DFT results

Q: What does HSE06 give for interstitial H near the interface of SiO2 on Si0.75Ge0.25(110) strained to Si (0.3 Å into the Si0.75Ge0.25 from interface 1, bonded to 2 Si at charge +1, bonded to 1 Si at charge -1) (remark: one site in one model; a metastable level; its rebonding leaves an atom further out short of a bond; this method missed its lab check; includes rebonding)?
A: The position of the vertical 0 → -1 level above the top of the valence band of Si0.75Ge0.25 is 0.72 eV, the Franck-Condon shift in the final state of the 0 → -1 charge transition is 0.49 eV, the position of the vertical -1 → 0 level above the top of the valence band of Si0.75Ge0.25 is -0.06 eV, the Franck-Condon shift in the final state of the -1 → 0 charge transition is 0.29 eV and the ΔQ between the relaxed geometries of charge states 0 and -1 is 2.7 amu^½ Å.